Within r²SCAN+rVV10, ordered Hg₀.₂₅Cd₀.₅Zn₀.₂₅Te [P4̄m2] is found to have a net magnetic moment μ of 0.0 μB/atom.
Sn₅O₆ [P2/c] was studied in HSE06 hybrid DFT, where its calculated bandgap energy equals 1.2 eV.
Within r2SCAN meta-GGA, ScCsS₂ [P3₁21] is found to have a modulus of rigidity (G) of 12 GPa and a Young modulus of 32 GPa.
Within r2SCAN meta-GGA, Al₂IrCo [Fm3̄m] is found to have a calculated bandgap energy of 0.0 eV.
Within r²SCAN+rVV10, Bi₂NbSc [P3̄m1] is found to have a net magnetic moment μ of 0.0 μB/atom.
Within r²SCAN+rVV10, SnGa₆ZnAs₈ [F4̄3m] is found to have a ⟨γ⟩_Wulff of 0.83 J m-2, a percentage of total facet area from the dominant form in the equilibrium morphology of 96 %, a Wulff shape flatness of 1, an elongation of the Wulff polyhedron of 1, an equilibrium morphology sphericity of 0.92 and an E_form (5 nm NP) of -0.219 eV/atom.
Within r2SCAN meta-GGA, ScDy₂Si₂ [P4/mbm] (remark: 4f moments left out) is found to have a site magnetic moment (max.) of 0.17 μB, a magnetization of 0.06 T and a spin polarization ratio at the Fermi energy (absolute value) of 7 %.
Within r2SCAN meta-GGA, Ga₈Pt₃Tm₃(110) [Immm] is found to have a work function Φ of 3.7 eV.